DFT results

| Formula | Space group | System | Functional | Remark | Result |
|---|---|---|---|---|---|
| Li₂Al₂SiGe₃O₁₂ | P1 | - | rSCAN | - | effective mass of electrons 0.45 m₀ |
| δ-TiCu | - | +3.6% uniaxial strain along [100] | PET-OMat-S (machine-learned potential) | without LO-TO splitting | top zone-centre optical mode 215 cm⁻¹ |